formula, symmetry, case, theory, E_surf [J m⁻²]
PdAg2, I4/mmm, "(0 0 1) facet, 11.8-Å-thick slab", SCAN+rVV10, 1.3